Sn₂Mg₂LaCa in P3̄m1, No. 164, 119Sn Mössbauer spectrum by r2SCAN meta-GGA → isomer shift (IS) at the Sn site relative to CaSnO₃ or SnO₂ 1.77 mm/s, QS(Sn) -0.16 mm/s, principal component of the electric field gradient at the tin site 1.91 ×10²¹ V/m², asymmetry parameter of the electric field gradient at Sn 0.00
Sn₂Ag₂Ca in C2/m, No. 12, 119Sn Mössbauer spectrum by r2SCAN meta-GGA → isomer shift (IS) at the Sn site relative to CaSnO₃ or SnO₂ 1.88 mm/s, QS(Sn) -0.34 mm/s, principal component of the electric field gradient at the tin site 4.05 ×10²¹ V/m², asymmetry parameter of the electric field gradient at Sn 0.04
SnY₆Sb₂ in P6̄2m, No. 189, 119Sn Mössbauer spectrum by r2SCAN+rVV10 → isomer shift (IS) at the Sn site relative to CaSnO₃ or SnO₂ 1.77 mm/s, QS(Sn) 1.02 mm/s, principal component of the electric field gradient at the tin site -12.4 ×10²¹ V/m², asymmetry parameter of the electric field gradient at Sn 0.03
Sn₃Ir₂NiLa₃ in P6̄2m, No. 189, 119Sn Mössbauer spectrum by r2SCAN meta-GGA → isomer shift (IS) at the Sn site relative to CaSnO₃ or SnO₂ 1.84 mm/s, QS(Sn) -0.74 mm/s, principal component of the electric field gradient at the tin site 8.76 ×10²¹ V/m², asymmetry parameter of the electric field gradient at Sn 0.32